Simulation summary

Task: estimate the r2SCAN molecular dynamics result for the recoil ejection of NH3 from the surface of a-Si$_{3}$N$_{4}$ with NH$_{2}$ and NH (reconstructed) + 3.4 HCl nm⁻² (kick along the outward normal to the group NH3 as a whole, which has 1 N-Si bond to the surface and whose N lies 2.00 Å below the highest atom, 1.16 nm² cell at 0 K, one trajectory after a recoil of 4.206 eV) (remark: may be off, as the trajectory didn't conserve energy well; a learned potential made the glass).
Answer: maximum restoring force on NH$_{3}$ 3.06 eV/Å, distance risen by the NH$_{3}$ when the restoring force peaks 0.44 angstrom, emission angle θ with respect to the surface normal as the NH$_{3}$ comes clear 27 deg, in-plane translational energy of NH$_{3}$ on leaving the surface 0.06 eV, rotation-vibration kinetic energy of the NH$_{3}$ fragment as it breaks free of the surface 0.13 eV and E$_{kin}$ of the slab at the instant the ejected NH$_{3}$ clears the surface 0.75 eV